Q: What does r2SCAN give for Mg at the Mo Σ3 (111) symmetric tilt GB with [1-10] tilt axis (bcc) (substituted for Mo where the boundary is most open, one solute atom per 0.69 nm² of grain boundary) (remark: this method missed its lab check)?
A: The E_seg vs. substitutional solute in bulk Mo (E_seg < 0: segregation favored) is -0.64 eV.